Computed values

r2SCAN+U+rVV10 gives NaNi2AlO6 (Cmcm) an E_form of -1.62 eV atom⁻¹.
PBEsol predicts that monoclinic Ag₂Ge₁₃O₂₄ (P2₁/c, monoclinic) has an E_form of -1.58 eV atom⁻¹.